DFT results

With HSE06 with spin–orbit coupling, we obtain for SiAs₄Te₇ (P-3m1) a ni at 300 K of 4.4e+17 per cm³, a ni at 600 K of 1.1e+19 per cm³ and a ni at 900 K of 4.7e+19 per cm³. Calculations on K₃HoSi₂O₇ (P6₃/mcm) with r2SCAN (remark: without LO-TO splitting) yield an ω_max(Γ) of 1061 cm^-1.